DFT results

- 3C-gallium(III) phosphide, Si atom occupying a P lattice site (Si_P), charge 0, spin 1/2, about Cs symmetry, nucleus: P with 4 Ga at 2.36 to 2.37 Å, 3.88 Å from the atom with the most spin, mean of 2 alike: r2SCAN on HSE06 geometries (remark: probably depends on the cell's size; sensitive to the k-mesh; the isotropic part lacks core polarization) ³¹P Fermi contact hyperfine constant 26.7 MHz, ³¹P anisotropic hyperfine coupling constant b (A∥ = a + 2b) 17.9 MHz